rev-vdW-DF2 predicts that Ru(Me-amd)2(CO)2 adsorbed on Ru(10-15) precovered with 5.9 Al per nm² (1.69 nm² cell, Me-amd: N,N'-dimethylacetamidinate) has a longest Ru-N bond length within the adsorbate of 2.46 Å, a longest C-N bond length within the adsorbate of 1.48 Å, a longest Ru-C bond length within the adsorbate of 2.29 Å, a C-C bond length within the adsorbate of 1.50 Å and a longest C-O bond length within the adsorbate of 1.27 Å.